Simulation summary

Task: estimate the B2GP-PLYP-D3(BJ)//ωB97X-D3(BJ) result for the gas-phase dissociative ionization e⁻ + BH2(tBu) → BH(tBu)⁺ (rearranged) + H + 2 e⁻ (remark: not checked against measurements).
Answer: Eth (thermochemical, 0 K) 10.19 eV

Q: What does ωB97M-V//ωB97X-D3(BJ) give for the electron-impact fragmentation of SiCl(SH) gas into the positive ion SiCl⁺ and the negative ion SH⁻ (remark: not checked against measurements)?
A: The Eth (thermochemical, 0 K) is 8.56 eV.

Q: What does B2GP-PLYP-D3(BJ)//ωB97X-D3(BJ) give for the gas-phase dissociative ionization e⁻ + GeMe2I2 → GeMeI2⁺ + CH3 + 2 e⁻ (remark: not checked against measurements)?
A: The Eth (thermochemical, 0 K) is 10.28 eV.

Q: What does r2SCAN-D4//ωB97X-D3(BJ) give for the gas-phase dissociative ionization e⁻ + SeOF4 → SeOF3⁺ + F + 2 e⁻ (remark: not checked against measurements)?
A: The Eth (thermochemical, 0 K) is 13.36 eV.

Task: estimate the ωB97M-V//ωB97X-D3(BJ) result for the gas-phase dissociative electron attachment e⁻ + InMe2(SMe) → InMe(SMe) + CH3⁻ (remark: not checked against measurements).
Answer: Eth (thermochemical, 0 K) 2.65 eV

Q: What does CCSD(T)//ωB97X-D3(BJ) give for the gas-phase dissociative electron attachment e⁻ + GaI → Ga⁻ + I (remark: not checked against measurements; an atom's spin-orbit lowering may be too small)?
A: The Eth (thermochemical, 0 K) is 3.12 eV.

Task: estimate the r2SCAN-D4//ωB97X-D3(BJ) result for the gas-phase dissociative electron attachment e⁻ + InMe3(PMe3) → InMe3⁻ + PMe3 (remark: not checked against measurements).
Answer: Eth (thermochemical, 0 K) 0.41 eV

Q: What does ωB97M-V//ωB97X-D3(BJ) give for the gas-phase dissociative ionization e⁻ + Ru(allyl)Cl(CO)3 → RuCl(CO)3⁺ + allyl + 2 e⁻ (remark: not checked against measurements)?
A: The Eth (thermochemical, 0 K) is 10.62 eV.

Task: estimate the CCSD(T)//ωB97X-D3(BJ) result for the gas-phase DI channel e⁻ + CrO2Cl(NH2) → 2e⁻ + CrO2(NH2)⁺ + Cl (remark: not checked against measurements; some of this molecule's thresholds have a large triples correction).
Answer: Eth (thermochemical, 0 K) 12.58 eV

Q: What does r2SCAN-D4//ωB97X-D3(BJ) give for the gas-phase dissociative ionization e⁻ + GeH2(NMe2) → GeH2⁺ (as loosely held pieces) + NMe2 + 2 e⁻ (remark: not checked against measurements)?
A: The Eth (thermochemical, 0 K) is 11.06 eV.

Q: What does B2GP-PLYP-D3(BJ)//ωB97X-D3(BJ) give for the gas-phase dissociative electron attachment e⁻ + CF3CHFCHF2 → CF3CHFCHF + F⁻ (parent molecule: 1,1,1,2,3,3-hexafluoropropane) (remark: not checked against measurements)?
A: The Eth (thermochemical, 0 K) is 1.53 eV.

Q: What does PBE0-D3(BJ)//ωB97X-D3(BJ) give for the gas-phase dissociative electron attachment e⁻ + Mo(NtBu)2Cl → Mo(NtBu)Cl⁻ + NtBu (remark: not checked against measurements)?
A: The Eth (thermochemical, 0 K) is 3.27 eV.